crystal & case & method & remark & ΔE_rem (minimum over sites found, any ligands supplied by the surface) [eV] \\
\hline
initially bare Si(100), with buckled dimers (p(2×2)), after adsorbing 1.7 Cl per nm² & removal of one surface atom as SiCl(g), 1.18 nm² cell & r²SCAN+rVV10 & not checked against measurements; an upper bound & 5.92 \\